Simulation summary

Calculations on the (1 0 0) surface plane of LaCuIn₃ (I4mm) (6.8 Å thick film) with GAM (remark: doubtful: it includes the strain energy of another functional's geometry) yield an E_surf of 0.7 J/m^2. With PBEsol, we obtain for the (1 0 1) surface plane of SrCu₄Ga₄ (I4/m) (7.9 Å thick film) an E_surf of 1.1 J/m^2. With HSE06, we obtain for the (1 0 0) surface plane of α-TiPd (9.1 Å thick film) (remark: doubtful: it includes the strain energy of another functional's geometry) an E_surf of 1.9 J/m^2. With PET-OMat-S (machine-learned potential), we obtain for the (0001) surface of Pd3Se2 (R32) (5.2 Å film) an E_surf of 0.8 J/m^2.